Simulation summary

r2SCAN run on Mg impurity at the (11-21) symmetric tilt boundary with [1-100] tilt axis in hexagonal close-packed Ru, substituted for Ru where the boundary is most open, one solute atom per 0.84 nm² of grain boundary (remark: this method missed its lab check) finished: impurity segregation energy with respect to the substitutional position in bulk Ru (negative = attractive) = -0.61 eV